[r2SCAN] CoNiPt2 (P4/mmm): shear modulus = 108 GPa, Young's modulus = 279 GPa
[r2SCAN] IrLi (P-6m2): shear modulus = 67 GPa, Young's modulus = 176 GPa
[r2SCAN+U] CrVO4-type vanadium(III) orthophosphate: shear modulus = 69 GPa, Young's modulus = 173 GPa
[r2SCAN] Fe4HoGe2 (P42/mnm): shear modulus = 30 GPa, Young's modulus = 84 GPa
[r2SCAN] Fe9Ti2Y (R-3m): shear modulus = 85 GPa, Young's modulus = 212 GPa
[r2SCAN] Al10Fe2Lu (Cmcm): shear modulus = 77 GPa, Young's modulus = 191 GPa
[r2SCAN] Pa2MgIr2 (P4/mbm): shear modulus = 39 GPa, Young's modulus = 108 GPa
[r2SCAN+U] BiMn2O6 (P-31m): shear modulus = 90 GPa, Young's modulus = 231 GPa
[r2SCAN+rVV10] AgNaO (I4/mmm): shear modulus = 21 GPa, Young's modulus = 55 GPa
[r2SCAN] Nb3Bi3Sr2O14 (P-1): shear modulus = 28 GPa, Young's modulus = 73 GPa
[r2SCAN] Ba3Ti3O6(BO3)2 (P31m): shear modulus = 48 GPa, Young's modulus = 128 GPa
[PBEsol] MoSc2 (P4/nmm): shear modulus = 41 GPa, Young's modulus = 106 GPa
[r2SCAN] ZnKAs (P63/mmc): shear modulus = 26 GPa, Young's modulus = 64 GPa
[r2SCAN] TbCu2In (Fm-3m): shear modulus = 44 GPa, Young's modulus = 114 GPa
[r2SCAN+U] Na5Cu3(HAsO4)(AsO4)3 (P1): shear modulus = 31 GPa, Young's modulus = 81 GPa
[r2SCAN+rVV10] disodium tetrahydrogen orthotellurate (Na2H4TeO6) (C2/c): shear modulus = 26 GPa, Young's modulus = 64 GPa
[r2SCAN] CaScO4B (Pnma): shear modulus = 55 GPa, Young's modulus = 144 GPa
[r2SCAN+U+rVV10] MoCaO3 (Pnma): shear modulus = 84 GPa, Young's modulus = 218 GPa
[r2SCAN] Al12Si (Im-3): shear modulus = 31 GPa, Young's modulus = 82 GPa
[r2SCAN] CsNdNb2O7 (Pmc21): shear modulus = 41 GPa, Young's modulus = 103 GPa
[r2SCAN] Al4FeMn (P4/mmm): shear modulus = 91 GPa, Young's modulus = 215 GPa
[r2SCAN] Zr3Lu4O12 (P-1): shear modulus = 82 GPa, Young's modulus = 212 GPa
[r2SCAN+D4] NdMoBO6 (P21/c): shear modulus = 41 GPa, Young's modulus = 108 GPa
[r2SCAN] HfTeO5 (C2/c): shear modulus = 114 GPa, Young's modulus = 290 GPa
[r2SCAN] MnP-type MoAs (Pnma): shear modulus = 87 GPa, Young's modulus = 224 GPa
[r2SCAN] ZnLiAsO4 (Imma): shear modulus = 62 GPa, Young's modulus = 158 GPa
[r2SCAN] alpha-quartz-type boron orthophosphate: shear modulus = 89 GPa, Young's modulus = 203 GPa
[r2SCAN+rVV10] sulfur(VI) oxide (SO3) (P21/c): shear modulus = 11 GPa, Young's modulus = 28 GPa
[r2SCAN] Sn3GeO8 (P3221): shear modulus = 5 GPa, Young's modulus = 15 GPa
[r2SCAN+rVV10] dicalcium lead tetraoxide (Ca2PbO4) (Pbam): shear modulus = 61 GPa, Young's modulus = 156 GPa
[PBEsol] Ta3HfC4 (Cmmm): shear modulus = 228 GPa, Young's modulus = 552 GPa
[r2SCAN] Al2ZrSi (I-4m2): shear modulus = 91 GPa, Young's modulus = 216 GPa